DFT results

| formula | space group | system | method | result |
|---|---|---|---|---|
| ordered Hg0.75Zn0.25Se | R3m | -1% biaxial strain parallel to (11-20) | MACE-MPA-0 (machine-learned potential) | atomic volume 28.8 A^3/atom |
| Rb3YBr6 | R-3 | - | DFT (PBEsol) | calculated minimum direct band gap 4.472 eV |